| formula | space group | system | functional | result |
|---|---|---|---|---|
| aqueous species Ce(HO2)2(H2O)5²⁺ | - | distorted tricapped trigonal prismatic, singlet, ligand bound by 2 O and 2 OH, protonated at coordinated O ×2; ligand, in any protonation state: peroxide | B3LYP-D4/C-PCM with no outer waters | O–H bond length for the most positively charged H 0.971 Å; zero point energy E_ZP 405.0 kJ mol⁻¹; number of atoms coordinated to Ce 9 |
| CSi3Y5 | No. 193 | r2SCAN-relaxed structure | r2SCAN | average carrier speed at the Fermi level 2.30 ×10⁵ m/s |